chlorine interstitial (Cl_i) in amorphous In-Ga oxide with In:Ga = 1:5, charge -1, as a chloride ion, with Cl bonded to Ga at 2.51 Å, In at 2.64 Å
functional: DFT-r2SCAN
remark: a learned potential made the glass
highest harmonic wavenumber of the defect's atoms, with the host held: 271 cm-1
Bader charge of that Cl: -0.70 e

Cs₅Cd₂Tl₁₁ (Amm2, No. 38), after r2SCAN structural relaxation, unit cell with a < c < b
functional: LAK
ballistic conductance per area (across the (001) plane): 0.0331 ×10¹⁵ S/m²
ballistic conductance per area (across the (100) plane): 0.215 ×10¹⁵ S/m²
ballistic conductance per area (across the (010) plane): 0.0451 ×10¹⁵ S/m²
ballistic conductance per area (across the (110) plane): 0.206 ×10¹⁵ S/m²
ballistic conductance per area (across the (101) plane): 0.199 ×10¹⁵ S/m²
ballistic conductance per area (across the (011) plane): 0.0374 ×10¹⁵ S/m²

reaction Al(CH3CH(CH2)CH3)2(EtCp)* → Al(CH3CH(CH2)CH3)(EtCp)* + CH3CH(CH2)CH3* on Al/Ni-terminated NiAl(110)
functional: harmonic transition-state theory on rev-vdW-DF2
remark: this method missed its lab check on barriers
log10 of the forward rate constant in s⁻¹ (200 °C): 10.7
log10 of the forward rate constant in s⁻¹ (300 °C): 11.1
log10 of the forward rate constant in s⁻¹ (400 °C): 11.3
log10 of the backward rate constant in s⁻¹ (300 °C, per site at unit coverages): 7.7
log10 of the reaction probability per collision from the gas (300 °C): 0.0

reaction Co(acac)* → Co(CH3C(O)CHC(CH2)O)* + H* on Co/Si-terminated CoSi(100), acac: acetylacetonate
functional: rev-vdW-DF2
remark: this method missed its lab check
activation barrier from the adsorbed reactant: 0.84 eV

low-cristobalite SiO₂(101) carrying 4.9 surface-bound NH₂ species per nm², full inhibitor layer of butanethiol (bound by BuSH + NH2* → C4H9S* + NH3), supercell area 1.63 nm², surface density 4.9 molecules per nm²
functional: r²SCAN+rVV10
remark: the slab has a lower form; this layer may not form
diameter of the widest opening once the most weakly held molecule is removed: 2.6 Å
fraction of the surface covered by the molecules' van der Waals spheres: 1
diameter of the widest opening: 0.5 Å
mean height of the molecules' top atoms above the surface: 5.1 Å

deprotonation of [WO₂Cl(OH)(H₂O)₂] to [WO₂Cl(OH)₂(H₂O)]⁻ and H⁺ in aqueous solution
functional: ωB97M-V/C-PCM//B3LYP-D4 with no outer waters and a literature proton hydration energy
remark: the same calculation in ωB97M-V/SMD missed its lab check
pKa at 25 °C: -3.6

hexagonal La2O3 (P-3m1), vacancy of O, charge -1, spin 1/2, on the O site with 6 La at a mean 2.73 Å, about C3v symmetry, nucleus: La with 6 O at 2.34 to 2.73 Å, 6.13 Å from the atom with the most spin, mean of 3 alike
functional: DFT-HSE06
remark: hardly checked against measurements for such a metal; this charge is never the stable one; the defect's images may have set the spin's place; the orbital term is left out, and may be large; the isotropic part lacks core polarization
isotropic ¹³⁹La hyperfine coupling a: -7.29 MHz
axial ¹³⁹La hyperfine coupling b (A∥ = a + 2b): -0.73 MHz

gaseous TiF4, name: titanium tetrafluoride
functional: binary-encounter-Bethe (BEB) theory on Hartree-Fock orbitals with an ωB97M-V threshold
remark: not checked against measurements; Hartree-Fock's electronic state may differ from DFT's
total electron-impact ionization cross section at 500 eV: 4.20 Å²
total electron-impact ionization cross section at 1000 eV: 2.71 Å²

gas-phase dissociation Co(CO)2(NO)(CNMe) → Co(CO)2(NO) + CNMe, CNMe: methyl isocyanide
functional: r²SCAN-D4//ωB97X-D3(BJ)
remark: not checked against measurements
bond dissociation energy at 0 K: 2.00 eV

bare Mo(110), reaction [C5H14NSi]* + Mo(MeCp)(CO)2(NO) → MeCp* + [C5H14NSi]Mo(CO)2(NO)* (Mo(MeCp)(CO)2(NO) = dicarbonyl(methylcyclopentadienyl)(nitrosyl)molybdenum) at a full inhibitor layer of (dimethylamino)trimethylsilane (bound by SiMe3(NMe2) → SiC5H14N* + ½ H2; 2.0 per nm²), 1.54 nm² cell, gas at 10 Pa
functional: transition-state theory on r²SCAN+rVV10
remark: not checked against measurements; from a constrained structure, not a true saddle; the product can fall back, so it assumes a further step that takes 1 s; with estimated vibrations
log10 of the net rate per site in s⁻¹, ignoring competing reactions (150 °C): -28.6
log10 of the net rate per site in s⁻¹, ignoring competing reactions (250 °C): -26.6
log10 of the net rate per site in s⁻¹, ignoring competing reactions (350 °C): -25.1

the reaction Mo(NH3)F3* → Mo(NH2)F3* + H* on Mo/N-terminated β-Mo2N(001)
functional: harmonic transition-state theory on rev-vdW-DF2
remark: this method missed its lab check on barriers
log10 of the forward rate constant in s⁻¹ (200 °C): 6.3
log10 of the forward rate constant in s⁻¹ (300 °C): 7.3
log10 of the forward rate constant in s⁻¹ (400 °C): 7.9
log10 of the backward rate constant in s⁻¹ (300 °C, per site at unit coverages): -1.7

the gas-phase dissociative electron attachment e⁻ + GeCl3(NiPr2) → GeCl2(NiPr2) + Cl⁻
functional: PBE0-D3(BJ)//ωB97X-D3(BJ)
remark: not checked against measurements
thermochemical threshold energy at 0 K: 0.18 eV

amorphous InGaZnO_x (In/Ga/Zn molar ratio 10/1/1), O atom (neighbours Ga at 1.84 Å (which has 3 O), In at 2.09 Å (5 O), In at 2.27 Å (6 O); 2.98 Å from the defect) at an O vacancy (charge +1; the missing O was bonded to 2 Ga and 1 Zn; nearest metals Ga at 1.8 Å, Ga at 1.9 Å, Zn at 2.1 Å, Ga at 3.2 Å and In at 3.5 Å)
functional: DFT-r2SCAN
remark: not checked against measurements; a learned potential made the glass; it may ionize in a larger cell; this form is never the stable one in HSE06
isotropic ¹⁷O hyperfine coupling: -44.2 MHz
principal ¹⁷O hyperfine value (smallest in size): -32.3 MHz
principal ¹⁷O hyperfine value (middle in size): -32.4 MHz
principal ¹⁷O hyperfine value (largest in size): -67.8 MHz

orthorhombic Pbca (antipolar) HfO₂ doped with Ta at a 12.5% cation-site fraction, charge balanced by cation vacancies at a 3.12% cation-site fraction, cell and ions relaxed to zero stress, single Hf₂₇Ta₄O₆₄ SQS cell
functional: r²SCAN+rVV10
remark: not checked against measurements
shortest edge of the pseudocubic cell: 4.969 Å
middle edge of the pseudocubic cell: 5.038 Å
longest edge of the pseudocubic cell: 5.203 Å

4H-silicon carbide, W(Si) center, at the k site of Si, total magnetic moment 0 μ_B for q = +2 and 1 μ_B for q = +1
functional: DFT-r2SCAN
mass-weighted displacement ΔQ between the charge states (+2/+1): 0.66 amu^½ Å
largest displacement of an atom between the charge states (+2/+1): 0.05 Å

w-AlN with Zn at 12.5% of the metal sites and charge-balancing vacancies at 4.17% of the N sites, zero pressure, single Al₄₂Zn₆N₄₆ SQS realization, uniform (no nucleation or domain walls) switching through the layered hexagonal structure
functional: DFT (LDA)
spontaneous polarization (half the charge switched along c): 124.8 μC/cm²